First-principles data

[PBE] GeSi7 [P-43m], neutral Si interstitial, 32-atom cell, Si-rich (remark: doubtful: it includes the strain energy of another functional's geometry): formation energy = 3.86 eV
[PBEsol] BiSbS3 [C2, no. 5], neutral vacancy on the S sublattice (next to 1 Bi and 1 Sb), 30-atom host supercell, chemical potentials taken from the elemental phases: formation energy = 0.74 eV
[r²SCAN] WSSe [P-6m2, no. 187], neutral vacancy on the W sublattice (next to 6 S), 24-atom host supercell, chemical potentials taken from the elemental phases (remark: doubtful: it includes the strain energy of another functional's geometry): formation energy = 6.29 eV
[MACE-MPA-0+D3(BJ) (machine-learned potential)] layered NbLiO2, neutral vacancy on the Nb sublattice, 32-atom host supercell, chemical potentials taken from the elemental phases: formation energy = 2.19 eV
[WC] InGa2Al3P6 (indium gallium aluminum phosphide) [P31m, no. 157], neutral In-on-Al antisite, 36-atom host supercell, chemical potentials taken from the elemental phases (remark: doubtful: it includes the strain energy of another functional's geometry): formation energy = 0.73 eV
[PET-OMat-S+D3(BJ) (machine-learned potential)] ordered Ga0.5Al0.5As [Cm, no. 8], neutral vacancy on the Ga sublattice (site 2 of 3), 36-atom host supercell, chemical potentials taken from the elemental phases: formation energy = 3.34 eV
[PBE] Si, neutral F interstitial, 32-atom host supercell, chemical potentials taken from the elemental phases: formation energy = -1.36 eV
[LDA] TaSSe [P63mc], neutral H interstitial, 24-atom cell, from the pure elements (remark: doubtful: it includes the strain energy of another functional's geometry): formation energy = 0.15 eV
[SevenNet-l3i5 (machine-learned potential)] Hf3ZrO8 [P1], neutral Hf vacancy (site 1 of 3), 24-atom cell, from the pure elements: formation energy = 15.99 eV
[r²SCAN] MgTiO3 (magnesium titanium oxide) [P-1, no. 2], neutral vacancy on the O sublattice (site 2 of 3), 30-atom host supercell, chemical potentials taken from the elemental phases: formation energy = 6.83 eV
[PBE+D3(BJ)] Sb2SSeI2 [Pmn21], neutral S interstitial, 24-atom cell, from the pure elements: formation energy = 1.10 eV
[SevenNet-l3i5+D3(BJ) (machine-learned potential)] Ga6PAs3Sb2 [Pmm2, no. 25], neutral vacancy on the Ga sublattice (site 3 of 6), 24-atom host supercell, chemical potentials taken from the elemental phases: formation energy = 2.47 eV
[PET-MAD-S 1.6 (machine-learned potential)] B2 TlMg, neutral C interstitial, supercell size: 32 atoms, chemical potential limit: Tl-rich: formation energy = 2.24 eV
[rev-vdW-DF2] ordered W0.5Mo0.5S1.5Te0.5 [P3m1, no. 156], neutral Mo-on-W antisite, 24-atom host supercell, chemical potentials taken from the elemental phases: formation energy = -0.24 eV
[MACE-MPA-0 (machine-learned potential)] BSb, neutral vacancy on the B sublattice in a sheet, supercell size: 32 atoms, chemical potential limit: B-rich: formation energy = 0.29 eV
[SevenNet-l3i5 (machine-learned potential)] VWS3Se [P3m1, no. 156], neutral vacancy on the S sublattice (site 3 of 3), 24-atom host supercell, chemical potentials taken from the elemental phases (remark: doubtful: it includes the strain energy of another functional's geometry): formation energy = 1.76 eV